Simulation summary

HSE06 predicts that C on O's site next to Y on Hf's site in monoclinic HfO2 (P21/c) (charge 0, spin 1/2, on the O site with 3 Hf at a mean 2.08 Å, about C1 symmetry, nucleus: Hf with 7 O at 2.04 to 2.24 Å, 3.15 Å from the atom with the most spin) (remark: the isotropic part lacks core polarization) has a ¹⁷⁷Hf isotropic hyperfine parameter a_iso of 23.8 MHz and a ¹⁷⁷Hf anisotropic hyperfine parameter b (A∥ = a + 2b) of 1.65 MHz.